DFT results

Calculations on MnSi on top of Si(100), with interfacial Pd with r²SCAN with HSE06 band edges (remark: this method failed its lab check) yield an electron barrier of 0.64 eV and a hole barrier of 0.48 eV.

Calculations on a film of ZrIr3(111) [Pm-3m] on Se(10-10) [P3121] with r²SCAN+rVV10 with HSE06 band edges (remark: this method failed a lab check: a barrier's change between two metals on one substrate) yield an electron barrier of 1.31 eV and a hole barrier of 0.27 eV.